When NiRu2Al3 in P4/mmm is calculated with r2SCAN, the states at the Fermi level is 0.51 per eV per atom. We ran r2SCAN on La2PtGa7 in P-4m2 and found that its states at the Fermi level is 0.37 per eV per atom. We ran r2SCAN+rVV10 on Tl3NpTi2Te6 in C2/m and found that its states at the Fermi level is 0.028 per eV per atom. We ran r2SCAN on Fe5Ga in C2/m and found that its states at the Fermi level is 0.47 per eV per atom. We ran r2SCAN on Y14ScMg in Amm2 and found that its states at the Fermi level is 0.84 per eV per atom. We ran r2SCAN+U+rVV10 on Cu2RhBr6 in C2/m and found that its states at the Fermi level is 0.51 per eV per atom. When LaFeNi2 in P63/mmc is calculated with r2SCAN, the states at the Fermi level is 0.73 per eV per atom. When Hf4Co3Ir in R-3m is calculated with r2SCAN, the states at the Fermi level is 0.40 per eV per atom. We ran r2SCAN on MgHfRh2 in P4/mmm and found that its states at the Fermi level is 0.12 per eV per atom. We ran r2SCAN on Re3Pd in P63/mmc and found that its states at the Fermi level is 0.35 per eV per atom. When Pd12SiBi3 in P4/mmm is calculated with r2SCAN, the states at the Fermi level is 0.69 per eV per atom. When CaCoP in P4/nmm is calculated with r2SCAN+rVV10, the states at the Fermi level is 0.47 per eV per atom. When HfNbCAs in P-6m2 is calculated with r2SCAN, the states at the Fermi level is 0.20 per eV per atom. When Ca2RhIr3Sb4 in P-4m2 is calculated with r2SCAN, the states at the Fermi level is 0.41 per eV per atom. When MnCu5Sn2 in P4/mmm is calculated with r2SCAN, the states at the Fermi level is 0.27 per eV per atom. When Fe7Ni5P4 in P1 is calculated with r2SCAN, the states at the Fermi level is 0.53 per eV per atom.